Computed values

AlCu in C2/m, no. 12, random distribution of copper vacancies, 12.0 per 100 lattice sites, or 24% of the Cu sites
functional: DFT (PBEsol)
root-mean-square displacement of the atoms from their lattice sites: 0.21 Å
largest principal strain against the perfect crystal at equal volume (in any cell, uncertain by up to 2 points): 2.6 %

gas-phase reaction MoO2Cl2(NMe3) → MoO2Cl2 + NMe3
functional: r2SCAN-D4//PBE0-D3(BJ)
remark: this method missed its lab check
bond dissociation enthalpy at 298 K: 82.1 kJ/mol

cyclo[CH2CH2CH2CH2CH] adsorbed on Cu(111)
functional: rev-vdW-DF2
shortest bond from adsorbate C to surface Cu: 2.05 Å
longest C-C bond length within the adsorbate: 1.55 Å

amorphous gallium-zinc oxide (1:2 Ga:Zn), Zn atom (neighbours O at 1.91, 1.95 and 2.00 Å; nearest metal Zn at 2.77 Å; 1.84 Å from the defect) at an O vacancy (charge +1; the missing O was bonded to 4 Zn; nearest metals Zn at 1.8 Å, Zn at 2.0 Å, Zn at 2.1 Å, Ga at 2.9 Å and Zn at 3.0 Å)
functional: HSE06 on r2SCAN geometries
remark: not checked against measurements; a learned potential made the glass; the isotropic part lacks core polarization; this form is never the stable one in HSE06
isotropic ⁶⁷Zn hyperfine coupling: 143 MHz
principal ⁶⁷Zn hyperfine value (smallest in size): 133 MHz
principal ⁶⁷Zn hyperfine value (middle in size): 136 MHz
principal ⁶⁷Zn hyperfine value (largest in size): 160 MHz

the reaction MoNI2* + H* → MoNI* + HI* on Mo/N-terminated β-Mo2N(001)
functional: rev-vdW-DF2
remark: this method puts whole depositions too far uphill
reaction energy (each species adsorbed separately): 1.79 eV

amorphous In-Ga-Zn-O (In:Ga:Zn = 1:3:2), O atom (bonded to 1 In, 1 Ga and 2 Zn; 3.68 Å from the defect) at interstitial H (charge +1; as a hydroxyl; nearest metals Zn at 2.5 Å, In at 2.7 Å, Zn at 2.8 Å, Ga at 3.0 Å and Zn at 3.0 Å)
functional: LAK on r2SCAN geometries
remark: such values missed their lab check; a learned potential made the glass
quadrupole coupling C_Q of ¹⁷O: 2.36 MHz

V_O–2H complex near the a-SiO₂/a-InGaZnO₄ interface in model 2, 0.5 Å into the amorphous InGaZnO4 from interface 1
functional: r2SCAN meta-GGA
remark: one site in one model; one charge is only metastable; the glass itself may hold the carrier; includes a wider rearrangement of the stack; the same calculation in HSE06 missed its lab check
transition level above valence band of amorphous InGaZnO4 (+2/0): 2.11 eV

the reaction SiI3OC(CH3)(CHC(CH3)(O))* → acac* + SiI3* on Si-terminated NiSi2(111), acac: acetylacetonate
functional: rev-vdW-DF2
remark: not checked against measurements; a lower, chelated state may have been missed
reaction energy (each species adsorbed separately): -0.32 eV

CHNH₂(ads) → CNH₂(ads) + H(ads) on ε-TaN(10-11) (N termination)
functional: optB88-vdW//rev-vdW-DF2
remark: the same calculation in rev-vdW-DF2 missed its lab check
activation barrier from the adsorbed reactant: 0.98 eV

an extra Mo atom in fluorosilicate glass (SiOF) with 7% F, Fermi level at mid-gap
functional: DD-PBE0 on r2SCAN geometries
remark: not checked against measurements; the glass is a bond-switching model
most stable charge state: 1 e

polar orthorhombic (Pca21) Hf0.5Zr0.5O2 with Ca on 3.12% of the cation sites and compensating vacancies on 1.56% of the O sites, (111) film at +1% biaxial strain, one quasi-random Zr16Hf15CaO63 cell, single domain, axis 1 the long one and 3 along the polarization as counted from fluorite
functional: DFT (PBEsol)
remark: not checked against measurements
elastic constant C11: 333 GPa
elastic constant C22: 366 GPa
elastic constant C33: 366 GPa
elastic constant C23: 121 GPa
elastic constant C13: 104 GPa
elastic constant C12: 131 GPa

Mg-substituted m-phase ZrO₂ (P21/c) with a Mg cation fraction of 3.12% and a compensating O-vacancy fraction of 1.56%, stress-free, one quasi-random Zr31MgO63 cell
functional: r2SCAN+rVV10
monoclinic angle: 99.3 degrees
volume per cation site: 35.05 Å³

a-InGaZnO (In:Ga:Zn = 1:1:2) with one O atom replaced by N, at an O site originally bonded to Ga at 1.88 Å, Zn at 2.02 Å, Zn at 2.07 Å, Zn at 2.08 Å, Fermi level at the conduction band minimum, against ½N2 and ½O2
functional: HSE06 hybrid DFT
remark: a learned potential made the glass; not checked against measurements, and a related check on crystals missed; a single hole may be bound too weakly; one site in one model; may include the glass's own relaxation
formation energy (charge 0): 4.68 eV

tetragonal Hf₀.₅Zr₀.₅O₂ in P42/nmc with La at 6.25% and Ge at 3.12% of the cation sites and O vacancies at 1.56% of the O sites for charge neutrality, stress-free, one quasi-random Zr15Hf14La2GeO63 cell
functional: DFT-LDA
remark: not checked against measurements
calculated band gap (counting any defect levels): 4.14 eV

Y–O bond rupture upon HF₂⁻ attack on the Y-silicate model compound Y(OH)₂(H₂O)-OSi(OH)₃ in aqueous media, 3 further explicit waters, etchant at 1 mol/L, a path on which the metal first binds the new group
functional: ωB97M-V/SMD//B3LYP-D4
remark: this method missed its lab check; includes the metal's uptake of water; the metal may hold too few waters; forms with a further bridge, which can be much lower, were left out
electronic energy of the third intermediate relative to the separated reactants (with the bond whole and a new group other than water on the metal): -174.4 kJ/mol
electronic energy of the fourth transition state relative to the separated reactants (Y-O breaks): -153.7 kJ/mol
electronic energy of the product complex relative to the separated reactants: -160.5 kJ/mol

amorphous gallium-zinc oxide (1:1 Ga:Zn), O atom (bonded to 2 Ga and 1 Zn; 2.75 Å from the defect) at an O vacancy holding one H (charge +1; as H on metal; the missing O was bonded to 2 Ga and 2 Zn; nearest metals Ga at 1.8 Å, Zn at 2.0 Å, Ga at 2.5 Å, Zn at 2.7 Å and Zn at 2.9 Å)
functional: r2SCAN meta-GGA
remark: such values missed their lab check; a learned potential made the glass
quadrupole coupling C_Q of ¹⁷O: -3.83 MHz
field-gradient asymmetry η: 0.88

a free-standing (101) film of 5 cation layers cut from tetragonal (P42/nmc) ZrO2, indexed on a 3.6 × 3.6 × 5.2 Å cell, with 4 × (O replaced by NH) on each face per 45 Å² cell
functional: r2SCAN on r2SCAN+rVV10 geometries
remark: not checked against measurements
surface energy (mean of both faces, relative to the crystal and free NH3 and H2O at 0 K): 2.90 J/m²
energy relative to the bulk monoclinic (P21/c) phase and free NH3 and H2O at 0 K: 902.6 meV per cation
energy of the crystal that it was cut from relative to the bulk monoclinic (P21/c) phase: 79.8 meV per cation
energy change from the bare film (per O replaced by NH, taking up NH3 and giving off H2O, negative if favorable): 1.178 eV

fluorinated (10-10) facet of wurtzite-phase ZnO carrying 11.9 F per square nanometre, reaction Zn* + 2 F* + 2 THF(g) → Zn vacancy + ZnF2(THF)2(g) at a top Zn atom (originally bonded to 4 F and 1 O), 1.34 nm² cell
functional: r2SCAN+rVV10
remark: not checked against measurements; the surface is metastable, as it has a lower form
overall reaction energy per atom removed: 1.01 eV

gas-phase dissociative electron attachment e⁻ + Sn(CH2tBu)Cl3 → SnCl3 + CH2tBu⁻
functional: PBE0-D3(BJ)//ωB97X-D3(BJ)
remark: not checked against measurements
thermochemical threshold energy at 0 K: 2.81 eV

unimolecular decomposition of InF₂Br(g) to InF₂(g) and Br(g)
functional: PBE0-D3(BJ)//ωB97X-D3(BJ)
remark: not checked against measurements
bond dissociation energy at 0 K: 3.08 eV

β-Ga₂O₃, oxygen monovacancy (V_O), fourfold O site, neutral, 1e20 defects/cm³, 300 K, relaxation-time approximation
functional: PBEsol (partly with r2SCAN force constants) + T-matrix and Boltzmann transport
remark: the same calculation in r2SCAN missed its lab check; a lower structure may have been missed; this charge state may not be the stable one
phonon frequency (below which 50% of the heat is carried): 2.0 THz
phonon mean free path (below which 50% of the heat is carried): 72 nm

amorphous HfO₂ surface at a coverage of 6.7 OH per nm², surface O atom (bonded to 2 Hf, and to Mo of the adsorbate; 1.7 Å below the adsorbate-free surface's top heavy atom) beside intact adsorbed MoOCl4, coverage 0.84 per nm²
functional: HSE06 ΔSCF on r2SCAN+rVV10 geometries
remark: its lab check passed, but had no case like this; one small patch, and a learned potential made the glass; at best metastable, as a reacted form is lower; a bond of the surface opens
core-level O 1s binding energy (from the vacuum level of the adsorbate-free surface, calibrated to one measured line): 535.79 eV
core-level O 1s binding-energy shift (relative to the substrate's own line): 1.44 eV

zinc-blende AlP in F-43m, Sb on Al's site, charge +2, no free-carrier scattering, 1e20 defects/cm³
functional: PBEsol (partly with r2SCAN force constants) + T-matrix and Boltzmann transport
remark: the same calculation in r2SCAN missed its lab check on dopants that give free carriers; the defect's scattering is probably a little low
mean phonon-defect scattering rate from the force-constant change alone (1 THz): 0.031 ns⁻¹
mean phonon-defect scattering rate from the force-constant change alone (1.5 THz): 0.22 ns⁻¹
mean phonon-defect scattering rate from the force-constant change alone (2 THz): 0.80 ns⁻¹
mean phonon-defect scattering rate from the force-constant change alone (3 THz): 13 ns⁻¹
mean phonon-defect scattering rate from the force-constant change alone (4 THz): 52 ns⁻¹
mean phonon-defect scattering rate from the force-constant change alone (6 THz): 19 ns⁻¹

heterostructure of SiO₂ on 4H-SiC with (11-20) substrate orientation, Si atom (bonded to 4 O at 1.61 to 1.62 Å; 3.6 Å from the defect's centre; 3.3 Å into the amorphous SiO2 from the interface) at interstitial C (charge 0; 4.7 Å into the amorphous SiO2 from the interface) in a stack
functional: r2SCAN ΔSCF on HSE06 geometries
remark: atoms' shifts narrowly missed their lab check; one small model of the interface; the frozen core made Si's shifts 12% too large in test molecules; includes this model's interface dipole
core-level Si 2p binding-energy shift (relative to the mean line inside the 4H-SiC without the defect): 2.55 eV